Calculated properties

[LAK on r2SCAN geometries] amorphous indium gallium oxide with an atomic In:Ga ratio of 3:1, O atom (bonded to 2 In and 1 Ga at 1.83 to 2.16 Å) (the lower in coupling of 2 such), defect-free quenched configuration #4 (remark: such values missed their lab check; a learned potential made the glass): quadrupole coupling C_Q of ¹⁷O = 3.65 MHz
[optB88-vdW//r2SCAN+rVV10] bare Ru(0001), reaction AlEt3 → AlEt2* + Et* (AlEt3 = triethylaluminium) at a full inhibitor layer of aniline (bound by aniline → C6H6N* + ½ H2; 1.9 per nm²), 1.57 nm² cell (remark: not checked against measurements; from a constrained structure, not a true saddle): transition-state energy (relative to the separated reactants) = -0.90 eV, activation barrier (from the adsorbed state) = 0.89 eV